Calculated properties

compound & space group & case & functional & remark & ideal shear strength (first maximum of the true stress) [GPa] & theoretical strength as a fraction of the shear modulus (τ$_{th}$/μ) \\
\hline
CdSe & No. 186 & wurtzite structure, in shear on (10-10) along [-12-10], other stresses relaxed & r²SCAN & this method missed its lab check & 2.27 & 0.159 \\